Calculations on MoCu7Au8 in Fmmm (close dopant pair) with PBEsol yield a near-Fermi-level density of states (DOS, window half-width ≈ 0.4 eV) of 0.395 states/eV per atom.
With r2SCAN+D3(BJ), we obtain for a sheet of BiSbSe3 in Pmn21 (3 layers) (remark: doubtful) an IP of 5.09 eV.
Calculations on the (001) surface plane of InTa4 in I4/m (film thickness 3.5 Å) with PBEsol yield a specific surface energy of 2.33 J/m^2.
Calculations on Nb6Mn7 in R-3m with r2SCAN yield an incompressibility of 239 GPa.
With r2SCAN, we obtain for Ag2La2CaSrTe6 in Pm an electron band mass of 0.43 m₀.
With PBEsol, we obtain for BaPtGa in P4/nmm an E_form of -0.72 eV per atom.
Calculations on a slab cut parallel to the (100) plane of MoW (about 8 Å thick, with tantalum in place of the outermost molybdenum) with HSE06 yield a WF of 4.14 eV.
With r2SCAN, we obtain for the (10-11) surface of CoAs2O6 in P-31m (9.1 Å film) (remark: not the ground state) a specific surface energy of 1.02 J/m^2.
Calculations on an Al atom occupying a Si lattice site (Al(Si)) (3-fold site) in Ni2Hf3Si4 in C2/m (1/12 substitution) with PBEsol yield a near-Fermi-level density of states (DOS, window half-width ≈ 0.4 eV) of 0.388 states/eV per atom.
With PBEsol, we obtain for the neutral S self-interstitial (S(i)) in Hg4S2SeTe in Pmm2 (supercell size: 32 atoms, reference: pure elements) a formation enthalpy of 0.67 eV.
With AM05, we obtain for Fe substituting for Rh in Hf2RuRh in Fm-3m (1 in 8) (remark: doubtful: it includes the strain energy of another functional's geometry) a substitution energy E_sub of 0.97 eV.
With r2SCAN, we obtain for the (010) surface plane of Ag2GeS2Te in Imm2 (film thickness 11.9 Å) a specific surface energy of 0.27 J/m^2.
Calculations on a Hg atom occupying a Zn lattice site (Hg(Zn)) in ZnCa2SrO4 in Cmcm (1/4 substitution) with HSEsol yield a calculated max. energy gap near EF of 3.703 eV and a calculated energy gap between occupied and unoccupied states of 3.703 eV.
With WC, we obtain for Li2TeF6 in P312 a direction-averaged hole mass mh (harmonic mean) of 2.198 m₀, a Voigt–Reuss–Hill shear modulus of 16.08 GPa, a Hill Young's modulus EH of 41.76 GPa, a single-crystal elastic constant C11 of 65.44 GPa, a single-crystal elastic constant C12 of 28.35 GPa and a single-crystal elastic constant C13 of 21.59 GPa.
With rev-vdW-DF2, we obtain for GaCuPt2 in I4/mmm a near-Fermi-level density of states (DOS, window half-width ≈ 0.4 eV) of 0.263 states/eV per atom.
With PBEsol, we obtain for Zn6Te5S in P31m a calculated energy band gap of 1.06 eV.
With r2SCAN, we obtain for a Mo atom occupying a W lattice site (Mo(W)) in Al3W in Pmm2 (1/8 substitution) a substitution energy E_sub of -0.41 eV.
With r2SCAN, we obtain for a neutral Al vacancy (Vac(Al)) in Al2V6C in Immm (supercell size: 36 atoms) a mean outward displacement of first-shell atoms from the defect site of -0.038 Å and a largest atomic shift in the host crystal of 0.138 Å.
With rVV10, we obtain for a 2D form of CdAt2 in R-3m (layer count 1) a calculated smallest direct gap of 1.739 eV.
With PBEsol, we obtain for Al substituting for Fe (site 5 of 8) in Fe8CoNi in P3m1 (4.17% Al) (remark: doubtful) a near-Fermi-level density of states (DOS, window half-width ≈ 0.4 eV) of 1.273 states/eV per atom, a spin polarization near EF of 0.39 %, a net spin magnetization integrated over the cell of 9.966 μB and a largest on-site spin moment of 1.427 μB.
With r2SCAN, we obtain for a Cd atom occupying a Mo lattice site (Cd(Mo)) in MoP2 in Cmc21 (1/12 substitution) a near-Fermi-level density of states (DOS, window half-width ≈ 0.4 eV) of 0.222 states/eV per atom.
Calculations on a Hf atom occupying a Sc lattice site (Hf(Sc)) in Sn2Cu5Sc in P4/mmm (1/4 substitution) with HSE06 yield a substitution energy E_sub of 0.67 eV.
With HSE06, we obtain for the (110) surface of Nb8V2Mo in C2/m (8.7 Å film) a WF of 3.88 eV.
Calculations on AgScSe2 in P-3m1 with PBEsol yield an average volume per atom of 20.8 Å^3/atom.